Simulation summary

[LDA] sodium nitrite (Imm2), substitutional P impurity at the O site, 1/16 substitution (remark: doubtful: it includes the strain energy of another functional's geometry): substitutional energy = 4.11 eV
[LDA] zinc tin nitride (R3m), (11-20) slab, film thickness 5.1 Å: VBM depth below vacuum = 5.37 eV
[PBEsol] Ga3As2Sb (P3m1), substitutional Se impurity at the Sb site, 1/4 substitution: substitutional energy = -0.47 eV
[HSE06@PBE] beta-PtI2 (P21/c), (001) surface, 13.6 Å film: VBM depth below vacuum = 6.37 eV
[PET-OMAD-S (machine-learned potential)] SrCuSb (P63/mmc), (11-20) slab, film thickness 4.5 Å: surface energy = 0.80 J/m2
[PBE+D3(BJ)] HfSnS2Se2 (C2/m): heat of formation = -0.91 eV atom⁻¹
[HSE06] GaScO3 (C2/m): computed direct gap Eg,dir = 5.104 eV
[PBE] CdCrTe2 (R3m): near-Fermi-level density of states (DOS, window half-width ≈ 0.2 eV) = 0.494 states/eV per atom, Fermi-surface average of vF = 3.545 10⁵ m/s, near-EF spin polarization = 100 %, maximum local spin moment = 4.315 Bohr magnetons
[PET-MAD-S 1.6 (machine-learned potential)] LiCaMg2 (P4/mmm): GH = 15.47 GPa, Young's modulus (Voigt–Reuss–Hill average) = 38.22 GPa, elastic stiffness constant C11 = 36.19 GPa, elastic stiffness constant C12 = 11.90 GPa, elastic stiffness constant C13 = 21.01 GPa, elastic stiffness constant C33 = 39.88 GPa
[PBE+D3(BJ)] Al5GaSb6 (Cm), (010) surface, 6.6 Å film (remark: doubtful: the gap is so narrow that the bands may be crossed or inverted): computed band gap Eg = 0.13 eV
[PBE] Mn3Ir (P63/mmc), (0001) surface, 6.0 Å film (remark: doubtful: it includes the strain energy of another functional's geometry): surface energy = 2.78 J/m2
[PBEsol] BeZnGe2As2P2 (C2) (remark: doubtful): CBM effective mass = 0.20 m₀
[PET-MAD-S 1.6 (machine-learned potential)] InAlPAs (R3m): volume per atom = 24.3 Å3/atom
[r2SCAN] V3B2 (P4/mbm), substitutional Ti impurity at the vanadium site (6-fold site), 1/18 substitution: a-axis lattice constant = 5.725 Å, c lattice constant = 3.019 Å, mean distance between the dopant and its 6 nearest neighbours = 2.303 Å, change in average atomic volume = 0.986 %
[PBE] Zn5S3Se2 (R3m), (11-20) surface, 5.7 Å film: computed band gap Eg = 2.48 eV
[PBEsol] Ge3Si (P3m1), neutral missing Ge atom (site 5 of 9), Ge-rich limit, 36-atom supercell (remark: doubtful: it includes the strain energy of another functional's geometry): formation enthalpy = 2.52 eV
[PBEsol+D3] silver copper sulfide (Pnma), substitutional Cd impurity at the Cu site, 1/8 substitution: computed E_gap (HOMO-LUMO) = 0.000 eV
[PBE+D3(BJ)] zinc-blende gallium bismuthide (F-43m), (110) slab, film thickness 4.6 Å: electron affinity χ = 3.80 eV
[PBE] RuPt4, (001) film, about 14 Å thick ({110} on the underlying cubic axes): computed band gap Eg = 0.00 eV
[PBE] lanthanum copper oxyselenide (P4/nmm), (100) slab, film thickness 6.1 Å: electron affinity χ = 2.31 eV
[RPBE] Co3Mn (Pm-3m), (111) slab, film thickness 5.9 Å (remark: doubtful): vacuum work function = 4.97 eV
[AM05] Ba2PtH6 (Cmce), (110) slab, film thickness 8.2 Å: surface energy = 0.53 J/m2
[PW91] fluorite-type Al2Cu, neutral missing Cu atom, Cu-rich limit, 48-atom supercell (remark: doubtful: it includes the strain energy of another functional's geometry): formation enthalpy = 1.42 eV
[PBEsol] Ga5As4Sb (Cm), neutral Ga vacancy (site 3 of 5), 30-atom cell (remark: doubtful: the moment doesn't fit the electron count, so bands are partly filled on this k-mesh): total spin magnetic moment of the cell = 0.556 Bohr magnetons, maximum local spin moment = 0.051 Bohr magnetons